beta-germanium(IV) nitride, neutral N vacancy defect (VN) (site 1 of 2), 28-atom cell, Ge-rich | PBE | defect formation enthalpy ΔHf: 2.4 eV